ωB97X-D3(BJ) gives the transition state of the gas-phase protolysis WOF4 + HBr → WOBrF3 + HF (singlet path) a breaking tungsten–fluorine bond distance of 2.09 Å, a W-F Mayer bond order (breaking bond) of 0.51, a breaking hydrogen–bromine bond distance of 1.73 Å, a H-Br Mayer bond order (breaking bond) of 0.47, a length of the forming W–Br bond of 2.76 Å and a Mayer bond order of the forming W-Br bond of 0.51. ωB97X-D3(BJ) gives the gas-phase protolysis WHCp2F + HF → WCp2F2 + H2 a new W–F bond length in the first product of 1.98 Å, a Mayer bond index for the W-F bond formed in the first product of 0.84, a Hirshfeld charge of W in the first product of 0.43 e, a bond length d_H-H (new bond in product 2) of 0.76 Å and a bond order (Mayer) of the H-H bond created in the second product of 1.00.